- thermal Co(Me-amd)2–Si2Cl6–H2 ALD of CoSi2 onto a CoSi2(110) slab terminated by both Co and Si, doses: 10 Pa for 2 s then 100 Pa for 10 s then 100 Pa for 10 s, with 5 s purges, Me-amd: N,N'-dimethylacetamidinate: a mean-field microkinetic model on r2SCAN+rVV10//rev-vdW-DF2 (worse than guessing on published processes) (remark: this model missed its lab check; the model has no sink for the precursor's carbon, so any that stays limits growth; the precursor may be bound too weakly, as this method favours another spin; self-limited growth, off the film's composition, with solid Si3N4 favoured) net Co gain per ALD cycle at a substrate temperature of 300 °C 1.4 atoms/nm², net Si gain per ALD cycle at a substrate temperature of 300 °C 1.4 atoms/nm²